DFT results

Within r2SCAN on HSE06 geometries, the (v(Zr) + v(O)) complex in HfZrO₄ (HZO) (Pc) (polar orthorhombic phase, Hf and Zr in alternate (001) planes, charge -3, spin 1/2, on the O site with 1 Hf and 2 Zr at a mean 2.11 Å, about C1 symmetry, nucleus: Hf with 7 O at 2.04 to 2.25 Å, 6.07 Å from the atom with the most spin) (remark: the isotropic part lacks core polarization) is found to have an isotropic ¹⁷⁷Hf hyperfine coupling a of 9.34 MHz and an axial ¹⁷⁷Hf hyperfine coupling b (A∥ = a + 2b) of 0.26 MHz.
A Nb(Hf) center in monoclinic hafnium oxide (charge -1, spin 1, about C1 symmetry, nucleus: Hf with 7 O at 2.04 to 2.27 Å, 3.41 Å from the atom with the most spin, mean of 2 alike) was studied in hybrid DFT (HSE06) (remark: hardly checked against measurements for such a metal; the isotropic part lacks core polarization), where its isotropic ¹⁷⁷Hf hyperfine coupling a equals 5.66 MHz and its axial ¹⁷⁷Hf hyperfine coupling b (A∥ = a + 2b) equals -0.15 MHz.
The (v(O) + v(O)) complex in HfSiO₄ (hafnium silicate) (I4₁/amd) (charge -3, spin 1/2, about C1 symmetry, nucleus: Hf with 6 O at 2.19 to 2.68 Å and 1 Hf at 3.06 Å, with the most spin) was studied in hybrid DFT (HSE06) (remark: hardly checked against measurements for such a metal; the orbital term is left out, and may be large; the isotropic part lacks core polarization), where its isotropic ¹⁷⁷Hf hyperfine coupling a equals -39.3 MHz and its axial ¹⁷⁷Hf hyperfine coupling b (A∥ = a + 2b) equals -9.99 MHz.